Task: estimate the DFT (r2SCAN) result for V$_\text{S}^{0}$ in HgRa$_{3}$Na$_{2}$As$_{2}$S$_{2}$ (P-3m1, #164) (S-rich).
Answer: E$_{f}$ 4.78 eV

Q: What does DFT (r2SCAN) give for MoRhYO$_{6}$ (P2$_{1}$/c, #14)?
A: The crystal density is 6.06 g cm⁻³, the decomposition energy (negative if stable) is 16 meV/atom and the E$_{coh}$ per atom is 5.91 eV per atom.

Task: estimate the DFT (r2SCAN) result for V$_\text{N}^{0}$ in CoBaN (Pnma, #62) (N-rich).
Answer: E$_{f}$ 2.76 eV

Q: What does DFT (r2SCAN) give for Mn4Co4Rh4SnSb3 (Cmmm)?
A: The crystal density is 9.63 g cm⁻³, the decomposition energy (negative if stable) is 55 meV/atom, the E$_{coh}$ per atom is 4.37 eV per atom and the electronic density of states at the Fermi level N(E$_{F}$) is 0.20 per eV per atom.